* [In(C₂HO₄)(H₂O)₅]²⁺(aq), octahedral, singlet, ligand bound by 1 carboxyl O, protonated at carboxyl O; ligand, in any protonation state: oxalate: ωB97M-V/SMD//B3LYP-D4 with no outer waters IAO charge on In 1.72 e, q_IAO(ox) -0.64 e, average H2O ligand charge (IAO) 0.18 e, most positive H atomic charge (IAO) 0.449 e